DFT results

Crystal & Case & Functional & Remark & Result \\
\hline
SiHCl₃ on Si-terminated C54 TiSi₂(111) with 10.3 preadsorbed Cl atoms per nm² & 1.36 nm² cell & optB88-vdW//rev-vdW-DF2 & the same calculation in rev-vdW-DF2 missed its lab check on clean surfaces; the surface itself rearranges; the layer rearranges into a lower form than its reference; the layer has a lower arrangement that the search missed; may include a further rebuilding of the surface & adsorption energy (negative if bound) -0.55 eV \\
ScI₃ on the Al/Sc-terminated (111) surface of Al₃Sc at an initial C₂H₅ coverage of 5.2 nm⁻² & 1.16 nm² cell & RPBE//rev-vdW-DF2 & the same calculation in rev-vdW-DF2 missed its lab check on clean surfaces & adsorption energy (negative if bound) -0.23 eV \\
CH₃OH on I-precovered Mo(321) (6.3 I/nm²) & 1.11 nm² cell & r2SCAN+rVV10//rev-vdW-DF2 & the same calculation in rev-vdW-DF2 missed its lab check on clean surfaces & adsorption energy (negative if bound) -0.86 eV; change in adsorption energy from the clean surface (positive if weaker) 0.34 eV \\
Ni(CO)₄ adsorbed on Ni-terminated δ-Ni₂Si(100) (axes b < a < c) precovered with 7.6 H per nm² & 1.05 nm² cell & r2SCAN+rVV10//rev-vdW-DF2 & the same calculation in rev-vdW-DF2 missed its lab check on clean surfaces; the layer rearranges into a higher form than its reference, and a lower one may exist; an adsorbed state may be short-lived; it may split as it lands & adsorption energy (negative if bound) -2.04 eV; change in adsorption energy from the clean surface (positive if weaker) 0.17 eV \\
SiH3(NMe2) adsorbed on hydroxylated monoclinic ZrO2(-111), with 2.3 terminal OH, 2.3 bridging OH and 2.3 H2O per nm² & coverage 0.75 per nm², intact & rev-vdW-DF2//r2SCAN+rVV10 & not checked against measurements & adsorption energy (negative if bound) -0.69 eV \\
InMe3 adsorbed on 4H-SiC(000-1), with one H on each top C atom & coverage 1.02 per nm², intact & rev-vdW-DF2//r2SCAN+rVV10 & not checked against measurements & adsorption energy (negative if bound) -0.45 eV \\
CH₃ adsorbed on the Al-terminated Al₃Ti(110) surface pre-covered by 10.7 C nm⁻² & 1.4 nm² cell & rev-vdW-DF2 & this method missed its lab check on clean surfaces; the surface itself rearranges; the layer rearranges into a lower form than its reference; the layer has a lower arrangement that the search missed; may include a further rebuilding of the surface & adsorption energy (negative if bound) -2.96 eV; change in adsorption energy from the clean surface (positive if weaker) -1.02 eV \\
N₂H₄ adsorbed on CO-precovered Rh(111) with 9.9 CO per nm² & 1.01 nm² cell & rev-vdW-DF2 & this method missed its lab check on clean surfaces & adsorption energy (negative if bound) -2.08 eV; change in adsorption energy from the clean surface (positive if weaker) -0.52 eV \\
atom of iodine bound to the silicon-terminated (111) face of CoSi₂ already covered with 9.0 chlorine atoms per square nanometer & 1.12 nm² cell & rev-vdW-DF2 & this method missed its lab check on clean surfaces; the surface itself rearranges; the layer rearranges into a higher form than its reference, and a lower one may exist; may include a further rebuilding of the surface & adsorption energy (negative if bound) -1.13 eV; change in adsorption energy from the clean surface (positive if weaker) 1.39 eV \\
SiH3Cl adsorbed on bare monoclinic HfO2(-111) & coverage 0.76 per nm², intact & r2SCAN+rVV10 & not checked against measurements; partly dissociated, with a bond stretched by over 18%; at best metastable, as a reacted form is lower in r2SCAN+rVV10 & adsorption energy (negative if bound) -1.75 eV \\
Co(CO)₃(NO) on the Al/Co-terminated (110) surface of CoAl at an initial CH₃ coverage of 4.4 nm⁻² & 0.91 nm² cell & rev-vdW-DF2 & this method missed its lab check on clean surfaces; the layer rearranges into a higher form than its reference, and a lower one may exist & adsorption energy (negative if bound) -2.40 eV \\
AlCl3 adsorbed on Al/Ni-terminated NiAl(110) precovered with 22.4 Ni per nm² & 0.94 nm² cell & rev-vdW-DF2 & this method missed its lab check on clean surfaces; the surface itself rearranges; the program warned about an electronic state; the layer rearranges into a higher form than its reference, and a lower one may exist & adsorption energy (negative if bound) -2.68 eV; change in adsorption energy from the clean surface (positive if weaker) -0.99 eV \\
acetic acid adsorbed on Ge(100)-(2×1), with one SH and one H on each dimer, and every SH on the same side of the row & coverage 0.78 per nm², intact & r2SCAN+rVV10 & not checked against measurements & adsorption energy (negative if bound) -0.63 eV \\
CO* on Co/Si-terminated CoSi(100) with 3.4 CO/nm² preadsorbed & 1.17 nm² cell & r2SCAN+rVV10//rev-vdW-DF2 & the same calculation in rev-vdW-DF2 missed its lab check on clean surfaces; the slab's lower magnetic state isn't used & adsorption energy (negative if bound) -2.28 eV; change in adsorption energy from the clean surface (positive if weaker) -0.02 eV \\
atomic Cl adsorbed on Al/Cu-terminated η2-CuAl(001) (axes b < c < a) & - & rev-vdW-DF2 & this method missed its lab check & adsorption energy (negative if bound) -4.06 eV; formation energy (against HCl(g) and H2(g)) -1.78 eV \\
N2 adsorbed on chlorinated rutile TiO2(110), with 2.6 terminal Cl and 2.6 bridging Cl per nm² & coverage 0.87 per nm², intact & RPBE-D3//r2SCAN+rVV10 & not checked against measurements; depends on the slab's thickness & adsorption energy (negative if bound) -0.27 eV \\
SiH₂Cl₂ on Pt(111) with one fcc-hollow O per four surface Pt atoms in a (2×2) arrangement & coverage 0.94 per nm², intact & rev-vdW-DF2 & not checked against measurements; at best metastable, as a reacted form is lower in r2SCAN+rVV10 & adsorption energy (negative if bound) -0.59 eV \\
phenylamine adsorbed on an unpassivated nickel (100) surface & coverage 1.04 per nm², intact & r2SCAN+rVV10 & this method missed its lab check & adsorption energy (negative if bound) -3.18 eV \\
atomic I adsorbed on Si-terminated PtSi(011) (axes b < a < c) precovered with 17.7 Pt per nm² & 1.58 nm² cell & optB88-vdW//rev-vdW-DF2 & the same calculation in rev-vdW-DF2 missed its lab check on clean surfaces & adsorption energy (negative if bound) -2.89 eV; change in adsorption energy from the clean surface (positive if weaker) -0.17 eV \\
N₂/GaAs(110), clean surface & coverage 0.74 per nm², intact & rev-vdW-DF2//r2SCAN+rVV10 & the same calculation in r2SCAN+rVV10 missed its lab check & adsorption energy (negative if bound) -0.13 eV \\
MoCl5 adsorbed on Si-terminated Mo3Si(110) precovered with 5.9 CH3 per nm² & 1.35 nm² cell & optB88-vdW//rev-vdW-DF2 & the same calculation in rev-vdW-DF2 missed its lab check on clean surfaces; the layer rearranges into a higher form than its reference, and a lower one may exist & adsorption energy (negative if bound) -2.32 eV \\
Ni(acac)2 adsorbed on Ni/Si-terminated NiSi(111) precovered with 3.9 I per nm² & 1.54 nm² cell, acac: acetylacetonate & rev-vdW-DF2 & this method missed its lab check on clean surfaces & adsorption energy (negative if bound) -2.07 eV \\
AlH(CH₃)F on Al/Ru-terminated RuAl(110) & - & optB88-vdW//rev-vdW-DF2 & the same calculation in rev-vdW-DF2 missed its lab check; some starts fell apart, so it may be short-lived & adsorption energy (negative if bound) -2.72 eV; formation energy (against Al(s), CH4(g), HF(g) and H2(g)) -3.23 eV \\
Ir(EtCp)(CO)2 adsorbed on Ir(111) precovered with 7.4 O per nm² & 1.61 nm² cell & optB88-vdW//rev-vdW-DF2 & the same calculation in rev-vdW-DF2 missed its lab check on clean surfaces & adsorption energy (negative if bound) -1.91 eV \\